Calculated properties

tetragonal MgCdS2 (magnesium cadmium sulfide) [I-42d, no. 122] was studied in r²SCAN, where its highest lattice vibrational frequency equals 395 cm⁻¹, its highest zone-center longitudinal optical phonon frequency equals 395 cm⁻¹, its mean phonon frequency equals 211 cm⁻¹, its Debye temperature θ_D from the average phonon frequency equals 406 K, its maximum phonon gap equals 27 cm⁻¹ and its ZPE equals 39.3 meV per atom.